{"compound": "freestanding (101)-oriented tetragonal HfO2 (P42/nmc) thin film with a thickness of 5 cation layers", "system": "indexed on a 3.6 × 3.6 × 5.2 Å cell, with 2 × (O replaced by 2 F) on each face per 45 Å² cell", "method": "one-shot HSE06 on r2SCAN+rVV10 orbitals and geometries", "remark": "not checked against measurements", "ΔE_bulk of the parent phase relative to the m-phase (P21/c) [meV per cation]": 155.5}